First-principles data

A silicon-for-antimony substitution in Na<sub>4</sub>Ag<sub>2</sub>PSb (space group Amm2) (substituted fraction x = 1/4) was studied in DFT-r2SCAN, where its total magnetization of the cell equals 1 μ_B and its highest spin moment of any atom equals 0.247 μ_B.